Simulation summary

With r2SCAN, we obtain for 1/2[11̄0](110) slip in ZnTe (space group No. 216) (remark: not checked against measurements) a γ_usf with in-plane atomic positions held fixed and relaxation along the plane normal of 865 mJ/m², a fraction of the full slip at which the generalized stacking fault energy peaks, relaxed only along the normal of 0.5 and a τ_max (relaxed only along the normal) of 7.15 GPa. With LDA on r2SCAN geometries, we obtain for slip by 1/3[2-1-10] on (0001) in Zn (space group P63/mmc) (remark: not checked against measurements) a γ_usf with in-plane atomic positions held fixed and relaxation along the plane normal of 326 mJ/m². With r2SCAN, we obtain for slip by 1/2[1-11] on (110) in CoAl (space group Pm-3m) (under 3% compressive strain along the plane's normal, counting the work against that constant stress) (remark: not checked against measurements) a γ_usf with in-plane atomic positions held fixed and relaxation along the plane normal of 1922 mJ/m², a fraction of the full slip at which the generalized stacking fault energy peaks, relaxed only along the normal of 0.63, a τ_max (relaxed only along the normal) of 22.02 GPa and a generalised stacking fault energy at complete slip, with relaxation restricted to the normal direction of 1726 mJ/m². With r2SCAN, we obtain for 1/3[112̄0](0001) slip in V₂AlC (space group No. 194) (between atomic planes 2.16 Å apart) (remark: not checked against measurements; this method probably overstates the magnetism) an unstable SFE with both in-plane and out-of-plane relaxation of 1079 mJ/m² and a normalized displacement at the GSFE curve maximum, with sideways relaxation also allowed of 0.44. Calculations on 1/2[11̄0](111) slip in SiC (space group No. 216) (in the shuffle set, under 2% tensile biaxial strain in the plane) with r2SCAN (remark: not checked against measurements) yield a γ_usf with in-plane atomic positions held fixed and relaxation along the plane normal of 4201 mJ/m², a fraction of the full slip at which the generalized stacking fault energy peaks, relaxed only along the normal of 0.5 and a τ_max (relaxed only along the normal) of 43.70 GPa. Calculations on slip by 1/3[-12-10] on (10-10) in GaAs (space group P63mc) (between atomic planes 2.31 Å apart) with PBEsol on r2SCAN geometries (remark: not checked against measurements) yield a γ_usf with in-plane atomic positions held fixed and relaxation along the plane normal of 1126 mJ/m². With PBEsol on r2SCAN geometries, we obtain for slip on (110) with slip vector [001] in NiAl (space group No. 221) (under 3% tensile strain along the plane's normal, counting the work against that constant stress) (remark: not checked against measurements) a γ_usf with in-plane atomic positions held fixed and relaxation along the plane normal of 971 mJ/m². With LDA on r2SCAN geometries, we obtain for 1/6[112̄](111) slip in Ru (space group No. 225) (under 2% compressive biaxial strain in the plane) (remark: not checked against measurements) a γ_usf with in-plane atomic positions held fixed and relaxation along the plane normal of 667 mJ/m² and a generalised stacking fault energy at complete slip, with relaxation restricted to the normal direction of -440 mJ/m².